Q: What does DFT-r2SCAN give for ScHf2InC in P4/mmm, tetragonal?
A: The 5p orbital population per In atom (occupied states) is 2.6, the band center ε_5p − EF of occupied In states is -2.57 eV, the 2p orbital population per C atom (occupied states) is 3.4 and the band center ε_2p − EF of occupied C states is -3.64 eV.

Task: estimate the DFT-r2SCAN result for Pd2GeSi in Pmn21.
Answer: 4d orbital population per Pd atom (occupied states) 9.2, band center ε_4d − EF of occupied Pd states -4.33 eV, 4s orbital population per Ge atom (occupied states) 1.5, band center ε_4s − EF of occupied Ge states -9.01 eV, 4p orbital population per Ge atom (occupied states) 2.7 and band center ε_4p − EF of occupied Ge states -4.07 eV

Task: estimate the r2SCAN+rVV10 result for C8H4Br3N in P2_1/c, monoclinic.
Answer: 4p orbital population per Br atom (occupied states) 5.0 and occupied Br 4p band center relative to the valence band maximum -3.07 eV

Q: What does r2SCAN+rVV10 give for FrK4Cl5 in Immm, orthorhombic?
A: The 3p orbital population per K atom (occupied states) is 6.0, the occupied K 3p band center relative to the valence band maximum is -11.31 eV, the 3p orbital population per Cl atom (occupied states) is 5.8 and the occupied Cl 3p band center relative to the valence band maximum is -0.72 eV.

Q: What does r2SCAN+U give for Li5Fe5Ti2O12 in C2, monoclinic?
A: The 3d orbital population per Fe atom (occupied states) is 6.1, the occupied Fe 3d band center relative to the valence band maximum is -4.15 eV, the 3d orbital population per Ti atom (occupied states) is 1.9, the occupied Ti 3d band center relative to the valence band maximum is -4.99 eV, the 2p orbital population per O atom (occupied states) is 5.2 and the occupied O 2p band center relative to the valence band maximum is -4.18 eV.

Task: estimate the DFT-r2SCAN result for HfAgAu4 in C2/m, monoclinic.
Answer: 5d orbital population per Hf atom (occupied states) 3.1, band center ε_5d − EF of occupied Hf states -2.92 eV, 4d orbital population per Ag atom (occupied states) 9.8, band center ε_4d − EF of occupied Ag states -4.48 eV, 5d orbital population per Au atom (occupied states) 9.6 and band center ε_5d − EF of occupied Au states -4.71 eV

Q: What does DFT-r2SCAN give for Tl3SrZn2F9 in P-3m1?
A: The 2p orbital population per F atom (occupied states) is 5.7 and the occupied F 2p band center relative to the valence band maximum is -2.57 eV.

Q: What does DFT-r2SCAN give for La8Ag2Sn in C2/m, monoclinic?
A: The 5s orbital population per Sn atom (occupied states) is 1.4, the band center ε_5s − EF of occupied Sn states is -7.11 eV, the 5p orbital population per Sn atom (occupied states) is 2.8 and the band center ε_5p − EF of occupied Sn states is -1.91 eV.